First-principles data

When V₂Na₅F₉ (Cm) is calculated with r2SCAN+U, the heat of formation is -2.94 eV atom⁻¹.

When SnMnSr₂O₆ (I4/m) is calculated with r2SCAN, the heat of formation is -2.52 eV atom⁻¹.